First-principles data

GaN (gallium(III) nitride), complex of the F interstitial and substitutional As on the N site (F_i–As_N), charge 0, spin 1/2, about Cs symmetry, nucleus: Ga with 3 N at 1.93 to 1.95 Å, 1 F at 2.15 Å and 1 As at 2.40 Å, 2.4 Å from the atom with the most spin by HSE06 (remark: this charge is never the stable one) -> CQ(⁶⁹Ga) 39.2 MHz, quadrupolar asymmetry parameter ηQ 0.06, ∫(ρ↑ − ρ↓) dV over the atom's Voronoi cell 0.053 electrons, site-projected net spin of s character (PAW sphere) 0.003 electrons, PAW-sphere p spin population of the atom 0.029 electrons, d-orbital spin population in the atom's PAW sphere 0.010 electrons